Simulation summary

r2SCAN with HSE06 band edges predicts that Tb$_\text{Cd}$ in TlCd(NO$_{2}$)$_{3}$ in R3 (in equilibrium with the phases into which the crystal would decompose) (remark: further charges may be stable) has a defect formation energy at the valence band maximum (q = +1) of -0.45 eV and a defect formation energy at the valence band maximum (q = 0) of 2.01 eV.

r2SCAN+rVV10 with HSE06 band edges predicts that v$_\text{Ag}$ in AgInTeS in Cc (in the growth that favours it most) has a defect formation energy at the valence band maximum (q = 0) of 0.92 eV and a defect formation energy at the valence band maximum (q = -1) of 0.96 eV.